compound  symmetry  system  method  remark  result
FeCo2Pt5Ni2  P4/mmm, #123  (110) facet, slab thickness = 3.8 Å  HSE06  doubtful: the cells may be in different spin or electronic states, so their differences needn't come from the stated change  DOS within ~0.2 eV of E_F 0.335 states/eV per atom; DOS spin polarization near E_F -25.27 %; max. atomic spin moment m_s 3.575 μ_B
Ca5Ga  P4/mmm, #123  -  PBEsol  -  DOS within ~0.2 eV of E_F 0.962 states/eV per atom; Voigt–Reuss–Hill shear modulus 13.68 GPa; Hill-averaged Young's modulus 34.19 GPa; C11 45.51 GPa; C12 6.40 GPa; C13 18.18 GPa
ScPtGaAl  Cmc21  (110) surface, 11.5 Å film  optB88-vdW  -  DOS within ~0.2 eV of E_F 0.547 states/eV per atom
RuCo3Cu  R3m, #160  -  r2SCAN  -  DOS within ~0.2 eV of E_F 0.813 states/eV per atom; DOS spin polarization near E_F -28.48 %; max. atomic spin moment m_s 1.920 μ_B